Calculated properties

Crystal, Space group, Case, Functional, Total magnetic moment per atom [Bohr magnetons per atom]
triclinic Mg₂ZnCoF₈, "P1̄, #2", sheared by +2.25% between the [100] and [001] axes, PBEsol, 0.25
trigonal Ba₃HfMn₂O₉, "P3m1, #156", -, rSCAN, 0.00
Sr2Ag2MnO2Se2, I4/mmm, -, HSE06, 0.55
tetragonal Cr₃Pt₂Pd₅, "P4/mmm, #123", -, r²SCAN, 1.09
W2VS5Te, P3m1, -, r²SCAN+D3(BJ), 0.10
tetragonal Nd₂Ni₄AlSi₃, "P4̄m2, #115", -, r²SCAN, 0.66
ZrSnMoO6, Cm, -, rMS-RPBEl, 0.22
Ni2CoSn, F-43m, -, r²SCAN, 0.52
tetragonal UCoP₂, "P4/nmm, #129", "uniaxial strain ∥ [001]: +3%, transverse dimensions constant", LDA, 0.34
cubic MnPt₂Ga, "Fm3̄m, #225", -, OFR2, 1.06
cubic Tm₃PbGe, "Pm3̄m, #221", -, LDA, 0.93
Fe2ZnSi, P4/mmm, +3% uniaxial strain along [001], LDA (VWN), 0.33
orthorhombic UFeS₃, "Cmcm, #63", under uniaxial strain of +0.8% in the [001] direction, PBEsol+SOC, 0.35
tetragonal Fe₄PtMn₄, "I4/mmm, #139", -, PBEsol, 0.41
trigonal Cs₂LiVI₆, "P3̄m1, #164", -, LAK, 0.20
orthorhombic Mn₂IrAl₂B₂, "Cmmm, #65", lattice fixed to that of Mn₂CoAl₂B₂, r²SCAN, 0.15
PdPt4Ni3, I4/mmm, -, optB86b-vdW, 0.42
orthorhombic MnPt₄Zn₃, "Pmmm, #47", -, HSE06, 0.60
monoclinic Ca₂CoAlO₆, "C2/m, #12", -, r²SCAN, 0.20
CoPt4, R-3m, spins 120° spiral, PBEsol, 0.00
HfTiIr2Co2Ga2, P-4m2, on the lattice of HfMnIr2Co2Ga2, HISS, 0.25
RbMgCrCl6, P312, spins ferromagnetic, LDA, 0.33
FeCo3N, Pm-3m, +2.4% uniaxial strain along [110], LDA, 1.41
orthorhombic IrRh₂Fe₃Cu₂, "Fmmm, #69", -, r²SCAN, 1.46